compound  system  method  remark  result
elementary step Ir(cyclo[C(CH2)CHCHCHCH])(ads) → Ir(ads) + cyclo[C(CH2)CHCHCHCH](ads) on the Ir(211) surface  -  harmonic transition-state theory on optB88-vdW//rev-vdW-DF2  the same calculation in rev-vdW-DF2 missed its lab check on barriers; an adsorbate's ring lies on the surface, and has nearly left its metal  log10 of the forward rate constant in s⁻¹ at 200 °C 2.2; log10 of the forward rate constant in s⁻¹ at 300 °C 4.1; log10 of the forward rate constant in s⁻¹ at 400 °C 5.5
dissociation of adsorbed NH3 into adsorbed NH2 and H on the Rh(211) surface precovered with 1.7 MeCp ligands per nm²  supercell area of 1.78 nm²  harmonic transition-state theory on rev-vdW-DF2  this method missed its lab check on clean surfaces' barriers; the layer has a lower arrangement that the search missed  log10 of the forward rate constant in s⁻¹ at 200 °C 3.5; log10 of the forward rate constant in s⁻¹ at 300 °C 4.9; log10 of the forward rate constant in s⁻¹ at 400 °C 6.0; log10(k_rev/s⁻¹) at 300 °C, per site at unit coverages -0.1